With DFT-r2SCAN, we obtain for MnPd3Ni12 [P4/mmm] a vt (polycrystal) of 3.068 km/s and a θD from the mean sound velocity of 450.7 K.